Simulation summary

| crystal | space group | case | theory | remark | result |
|---|---|---|---|---|---|
| Bi4Sb2STe8 | C2/m | sheet, 1 layer | PBE | - | E_vac − E_CBM 4.33 eV |
| cubic MnS (manganese monosulfide) | Fm-3m, #225 | neutral S-site vacancy, calculated in a cell of 32 atoms | LDA | - | mean radial displacement of the defect's first coordination shell (positive outward) -0.588 Å; maximum host-atom displacement 0.588 Å |
| hexagonal Zr3O | P6322, #182 | - | MACE-MPA-0 (machine-learned potential) | - | ΔH_f -1.43 eV atom⁻¹ |
| Ta2Co | I4/mcm | (101) surface, 3.8 Å film | PBEsol | - | density of states N(E) averaged over approximately E_F ± 0.2 eV 1.245 states/eV per atom |
| monoclinic TaWSSe3 | Pm, #6 | As substitutional on Se (site 5 of 6), 8.33% As-doped | PBE+D3(BJ) | - | density of states N(E) averaged over approximately E_F ± 0.4 eV 0.392 states/eV per atom |
| cubic ordered Si0.375Ge0.625 | P-43m, #215 | - | MACE-MPA-0 (machine-learned potential) | - | transverse elastic wave velocity in the polycrystal 3.208 km/s; Debye temperature (elastic) 378.7 K |
| ordered Bi2S1.5Te1.5 | - | P substitutional on S (3-fold site) in a sheet, substitution level 1/6 | PBE | doubtful | WF 5.72 eV |
| PtAg3Cu4 | R3m | - | PET-OMat-S (machine-learned potential) | - | lowest optical-branch frequency at the BZ center (negative for an imaginary mode) 29.13 cm^-1 |
| (11-20) hexagonal CoFe surface | P-6m2, #187 | 7.5 Å thin film | MEAM (force field) | - | E_surf 2.30 J/m^2 |
| (100) orthorhombic ordered Sn0.5Si0.5 surface | Pmma, #51 | 10.5 Å thick hydrogen-passivated film | TPSS | - | ionisation energy 4.56 eV |
| monoclinic caustic soda | - | F substitutional on O, 25% F-doped, under +0.75% (010) epitaxial strain | HSE06@PBE | - | computed highest occupied to lowest unoccupied eigenvalue gap 2.359 eV; M_tot per cell 1 Bohr magnetons; largest on-site spin moment 0.181 Bohr magnetons |
| MgZnSnO4 | Imma | - | PBE | - | average volume per atom 11.8 Å³ per atom |
| β-Si3N4 | P63/m | neutral N vacancy (site 1 of 2), 28-atom cell, Si-rich | PBEsol | doubtful: it includes the strain energy of another functional's geometry | energy of formation 3.64 eV |
| (0001) trigonal tellurium surface | P3121, #152 | 17.9 Å thin film | r²SCAN+rVV10 | doubtful: it includes the strain energy of another functional's geometry | E_surf 0.62 J/m^2 |
| NbWO4 | Cmmm | (100) surface, 7.0 Å film | PBEsol | - | E_surf 1.48 J/m^2 |
| tetragonal NiCo2S4 (nickel cobalt sulphide) | I41/amd, #141 | Si substitutional on Co, substitution level 1/8 | PBE | - | cell length a 6.637 Å; c 9.378 Å; mean distance between the dopant and its 6 nearest neighbours 2.298 Å; lattice volume change on a per-atom basis 1.333 % |